DFT results

compound, symmetry, system, method, remark, result
EuGa3Al, No. 107, +1.6% axial strain in the [001] direction, PBE, doubtful, electronic density of states near the Fermi level (within about 0.2 eV) 0.379 states/eV per atom; degree of spin polarisation around EF 43.75 %
GdPt4In, No. 216, -, rSCAN, -, electronic density of states near the Fermi level (within about 0.2 eV) 0.517 states/eV per atom; degree of spin polarisation around EF 6.20 %; maximum site-projected spin moment 6.784 μB
Zr3Nb2C5, No. 139, -, PBEsol, -, electronic density of states near the Fermi level (within about 0.2 eV) 0.302 states/eV per atom
Cu2Ni3Sn2, Cm, -, PBE, -, electronic density of states near the Fermi level (within about 0.2 eV) 0.621 states/eV per atom
TiPdZn2, No. 225, -, PBE, -, electronic density of states near the Fermi level (within about 0.2 eV) 0.538 states/eV per atom; Fermi-surface average of vF 3.059 10⁵ m/s
NbWS2Se2, No. 156, -0.8% equibiaxial strain in (0001), LDA, -, electronic density of states near the Fermi level (within about 0.2 eV) 0.454 states/eV per atom; total energy per atom referenced to zero strain 2.120 meV per atom; average of the two in-plane principal stresses (tension taken as positive) -2.047 GPa
MnFePt6, No. 123, -, PBEsol, doubtful, electronic density of states near the Fermi level (within about 0.2 eV) 0.823 states/eV per atom
Ba2BiTaO6, No. 123, -, RPBE, -, electronic density of states near the Fermi level (within about 0.2 eV) 0.088 states/eV per atom